Simulation summary

We ran HISS on CoRh2Mo in #139 and found that its D(E) averaged from about 0.2 eV below to about 0.2 eV above EF is 0.333 states/eV per atom, its spin polarization near EF is -21.77 % and its maximum local spin moment is 2.481 μ_B.